DFT-LDA gives Pb2ScZr (space group Pmma) (keeping the ZrTiPb2 lattice) an average DOS within approximately ±0.4 eV of the Fermi level of 0.720 states/eV per atom.
DFT (PBE) gives Ni2FeO4 (space group Fd-3m) (-0.75% equibiaxial strain in (001)) (remark: doubtful) an average DOS within approximately ±0.4 eV of the Fermi level of 0.754 states/eV per atom.
DFT (PBE) gives Ta2SrLi2Te7 (space group I4/mmm) an average DOS within approximately ±0.4 eV of the Fermi level of 0.475 states/eV per atom.
rVV10 gives Si6C5Ge (space group P3m1) (remark: doubtful) an average DOS within approximately ±0.4 eV of the Fermi level of 0.150 states/eV per atom.